When a (112̄3)-oriented surface of rhombohedral Y₇ScO₁₂ [R3̄] is calculated with r2SCAN, the surface energy is 1.44 J/m².